model 2 of the a-SiO2/a-InGaZnO4 interface with a nearby O vacancy and added H, at a depth of 6.6 Å in amorphous InGaZnO4 from interface 1 / DFT (r2SCAN) (remark: one site in one model; a nearby site is lower; a lower state of another sort isn't counted; a lower structure may be missing; the passivant doesn't stay bonded at the defect; binding against interstitial H probably comes from the glass's unlike sites, not an attraction; includes a wider rearrangement of the stack; its depth differs with its charge; not checked against measurements) / binding energy (positive if bound) relative to interstitial H 5.0 Å into the amorphous InGaZnO4, Fermi level at mid-gap of amorphous InGaZnO4: 1.76 eV